Simulation summary

Compound	Space group	System	Method	Remark	Result
HfTa2C3	No. 139	-	PBEsol	-	cell parameter a 3.177 Å; lattice parameter c 13.45 Å; density ρ 14.10 g/cm^3; average nearest-neighbor distance ⟨dNN⟩ 2.223 Å; minimum nearest-neighbour distance 2.213 Å
CrTi3ZrN5 (110) surface	No. 107	slab thickness = 8.6 Å	PBEsol	-	γ_surf 1.33 J/m²
VNiSi	No. 216	neutral interstitial vanadium, supercell of 24 atoms	optB86b-vdW	doubtful: the average over energy may be far from the value at the Fermi level itself, and can even change the other way	mean density of states in a window of roughly ±0.4 eV centred on EF 1.081 states/eV per atom
MgSn5O6	No. 25	-	SevenNet-l3i5+D3(BJ) (machine-learned potential)	-	formation energy per atom -1.51 eV/atom
ordered W0.375Mo0.625N	No. 187	sulfur on the nitrogen site (site 4 of 4), x_S = 4.17%	r2SCAN	-	mean density of states in a window of roughly ±0.4 eV centred on EF 0.400 states/eV per atom
WSeTe	-	neutral W vacancy in a sheet, 36-atom cell, from the pure elements	PBEsol	-	ΔEf 4.38 eV
HfTiO4	I-4m2	(100) surface, 7.8 Å film	PBEsol	-	average nearest-neighbor distance ⟨dNN⟩ 1.894 Å; film thickness (nucleus to nucleus) 6.551 Å; minimum nearest-neighbour distance 1.754 Å
SnPtSe4	No. 74	-	PET-OMat-S (machine-learned potential)	without LO-TO splitting	highest Γ-point phonon frequency 220 cm^-1